Calculated properties

compound, space group, system, functional, remark, result, experiment
Sn2AuCoHf2 (11-20), "R3m, rhombohedral", t_film = 4.4 Å, DFT-PBEsol, -, electron affinity 4.05 eV, -
Ge3Si3N8, "R3, rhombohedral", "Se(N) defect (next to 3 Si), substitution level 1/16", DFT-PBEsol, doubtful, substitution energy 4.58 eV, -
In2Li3, "R-3m, rhombohedral", -, DFT-PBE, -, density of states within about 0.4 eV of the Fermi level 0.219 states/eV per atom, -
zincblende SiGe (110), -, "5.9 Å slab, dangling bonds saturated with H", WC, -, calculated band gap 1.54 eV, "Si0.5Ge0.5 (alloy, amorphous): optical gap = 1.43 eV (film, hydrogenated a-Si,Ge:H, about 50 at.% Ge, magnetron sputtered, Tauc plot)"